We ran r²SCAN on Fe2AsTe3 (space group Pm, monoclinic) and found that its site-resolved magnetic moment (As) is -0.06 Bohr magnetons. We ran r²SCAN on BaPtSbO6 (space group P312, trigonal) and found that its site-resolved magnetic moment (Pt) is 0.31 Bohr magnetons. We ran r²SCAN on Y3FeNi8 intermetallic (space group R-3m, rhombohedral) and found that its elastic modulus c11 is 218 GPa, its elastic modulus c12 is 95.5 GPa, its elastic modulus c13 is 94.6 GPa, its elastic modulus c33 is 247 GPa, its elastic modulus c44 is 48.4 GPa and its elastic modulus c14 is 3.8 GPa. When the titanium niobium silicide TiNb2Si2 (space group P4/mbm, tetragonal) is calculated with r²SCAN, the elastic modulus c11 is 370 GPa, the elastic modulus c12 is 101 GPa, the elastic modulus c13 is 115 GPa, the elastic modulus c33 is 325 GPa, the elastic modulus c44 is 149 GPa and the elastic modulus c66 is 129 GPa. When Ba4Pt3Au intermetallic (space group Pmm2, orthorhombic) is calculated with r²SCAN, the interband ε_2 averaged over 800–2500 nm is 8.0. When Sc2Nb2C3 (space group C2/m) is calculated with r²SCAN, the elastic modulus c46 is 14.0 GPa. We ran r²SCAN on Zr3Pd2Zn intermetallic (space group P4/mmm, tetragonal) and found that its ε_2^inter(0.5 eV) is 108, its ε_2^inter(0.75 eV) is 65, its ε_2^inter(1 eV) is 31, its ε_2^inter(1.25 eV) is 28, its ε_2^inter(1.5 eV) is 21 and its ε_2^inter(2 eV) is 15. When the rubidium neptunium fluoride RbNpF5 (space group C2/c, monoclinic) is calculated with r²SCAN+U, the formation energy relative to the convex hull is 80 meV/atom and the theoretical density is 4.05 g/cm^3. When Na6ZnBr8 (space group Fm-3m) is calculated with r²SCAN+rVV10, the NN Zn–Br separation is 2.66 Å and the NN Na–Br separation is 2.92 Å. We ran r²SCAN on the dysprosium chromium carbide Dy2Cr2C3 (space group C2/m, monoclinic) and found that its worst-axis resistivity scaling figure of merit ρ_0 × λ is 52.1 ×10⁻¹⁶ Ω m². When Sr2CuAgN (space group P4/mmm) is calculated with r²SCAN, the N(E_F) is 0.38 per eV per atom. We ran r²SCAN on FrLi3Cl4 (space group Cmcm) and found that its principal EFG component V_zz at the Fr site is 17.7 ×10²¹ V/m² and its Fr-site field-gradient asymmetry parameter is 0.01. We ran r²SCAN+rVV10 on the barium copper gold antimonide Ba2CuAuSb2 (space group P-6m2, hexagonal) and found that its real part ε_1 of the complex permittivity for 633 nm light is 14 and its imaginary relative permittivity (2nk) at 633 nm is 23. When In5GaF8 (space group I-4) is calculated with r²SCAN, the CBM effective mass is 0.65 m_0. When the calcium selenide CaSe2 (space group I4/mcm, tetragonal) is calculated with r²SCAN, the shear modulus is 30.6 GPa, the elastic modulus (E) is 76.5 GPa, the Poisson's ratio is 0.25, the theoretical density is 4.46 g/cm^3, the bulk modulus B is 49.9 GPa and the A_U is 1.8. When CaPt2Au10 intermetallic (space group Fmmm, orthorhombic) is calculated with r²SCAN, the n(Pt 5d) per atom summed over filled states is 9.2, the platinum 5d band centre (filled states only, Fermi level at zero) is -2.79 eV, the n(Au 5d) per atom summed over filled states is 9.8 and the gold 5d band centre (filled states only, Fermi level at zero) is -4.18 eV. We ran r²SCAN on SrCa2Pd7B2 (space group R-3m) and found that its ΔE_f is -0.63 eV/atom. When the barium palladium silver antimonide Ba2Pd6AgSb (space group C2/m, monoclinic) is calculated with r²SCAN, the ε_2^inter(0.5 eV) is 34, the ε_2^inter(0.75 eV) is 22, the ε_2^inter(1 eV) is 24, the ε_2^inter(1.25 eV) is 22, the ε_2^inter(1.5 eV) is 21 and the ε_2^inter(2 eV) is 19. We ran r²SCAN on the palladium gallium phosphide Pd5GaP (space group P4/mmm, tetragonal) and found that its avg. Bader charge (Pd) is -0.14 e, its avg. Bader charge (Ga) is 0.68 e and its avg. Bader charge (P) is 0.04 e. We ran r²SCAN on Ba3Bi2(PO4)4 (space group C2/c, monoclinic) and found that its valence-band hole effective mass at an angle of 4° to a is 14 m_0 and its hole eff. mass (b direction) is 32 m_0. We ran r²SCAN on Nb2MoCr intermetallic (space group P4/mmm, tetragonal) and found that its CIE 1976 lightness is 81, its color coordinate a* is -1, its CIE 1976 b* coordinate is 0.00 and its C*_ab is 1. When ScHf2Ru3 intermetallic (space group P-3m1, trigonal) is calculated with r²SCAN, the n(Sc 3d) per atom summed over filled states is 1.8, the scandium 3d band centre (filled states only, Fermi level at zero) is -2.06 eV, the n(Hf 5d) per atom summed over filled states is 2.9, the hafnium 5d band centre (filled states only, Fermi level at zero) is -2.50 eV, the n(Ru 4d) per atom summed over filled states is 7.4 and the ruthenium 4d band centre (filled states only, Fermi level at zero) is -2.19 eV. We ran HSE06 on the magnesium indium niobium oxide Mg2InNbO6 (space group R3, rhombohedral) and found that its calculated lowest direct bandgap is 5.03 eV and its calculated E_g^SOC is 4.87 eV. We ran r²SCAN on the lithium neodymium thulium selenide Li3NdTm2Se6 (space group C2/m, monoclinic) and found that its conduction-band density-of-states effective mass is 1.2 m_0, its 300 K effective density of conduction-band states N_C is 3.2e+19 cm⁻³, its splitting between the lowest and second-lowest conduction bands is 0.43 eV, its m_h is 0.77 m_0, its density of states effective mass of holes is 2.1 m_0 and its 300 K effective density of valence-band states N_V is 7.7e+19 cm⁻³. We ran r²SCAN on La2MnNi9 intermetallic (space group Cmmm, orthorhombic) and found that its N(E_F) is 0.64 per eV per atom. When Mn4ZnSiC2 (space group P-6m2, hexagonal) is calculated with r²SCAN, the fraction of incident sunlight absorbed by an opaque specimen is 44 %, the T_lum (film thickness 10 nm) is 19 %, the energy width ΔE of the hyperbolic window is 0.00 eV and the interband ε_2 averaged over 800–2500 nm is 49. When TlHgVCl4 (space group P21/m) is calculated with r²SCAN+U+rVV10, the calculated bandgap is 1.84 eV. We ran r²SCAN on the cesium strontium bismuth oxide CsSr2BiO5 (space group Immm, orthorhombic) and found that its atomic volume is 17.6 Å3/atom. When CrPd5Cu4 intermetallic (space group P4/mmm, tetragonal) is calculated with r²SCAN (remark: metallic, and in good metals electrons carry most of the heat), the Pugh's ratio B/G is 3.53, the P-wave velocity V_P is 4.73 km/s, the transverse sound velocity is 2.14 km/s, the average elastic wave velocity v_m is 2.42 km/s, the Debye characteristic temperature is 302 K and the minimal lattice thermal conductivity (k_min) is 0.88 W m⁻¹ K⁻¹. We ran r²SCAN+U on the potassium strontium uranium oxide K3Sr2UO6 (space group C2/m, monoclinic) and found that its μ_0M is 0.055 T. We ran r²SCAN on the lanthanum rhodium phosphide LaRhP (space group P2_13, cubic) and found that its Drude plasma energy ħΩ_p is 1.59 eV, its rms Fermi velocity ⟨v_F²⟩^(1/2) is 2.13 ×10⁵ m/s and its figure of merit ρ_0λ is 46.1 ×10⁻¹⁶ Ω m². When the yttrium nickel arsenide Y2NiAs2 (space group P6_3/mmc, hexagonal) is calculated with r²SCAN, the elastic modulus c11 is 180 GPa, the elastic modulus c12 is 77.2 GPa, the elastic modulus c13 is 67.1 GPa, the elastic modulus c33 is 140 GPa and the elastic modulus c44 is 64.0 GPa.